Compound	Symmetry	Method	Result
MgPt2In4	R-3m	r2SCAN meta-GGA	interband ε2 (3 eV) 11; interband ε2 (5 eV) 4.9
rhombohedral Mg9Si5	R32	r2SCAN shifted to the HSE06 gap	refractive index at 589 nm (across c) 5.65; refractive index at 589 nm (along c) 6.40
FeNi2Rh	P4/mmm	r2SCAN meta-GGA	bulk modulus 218 GPa
tetragonal Y2Co4GaGe3	P-4m2	r2SCAN meta-GGA	net moment 0.00 μB per atom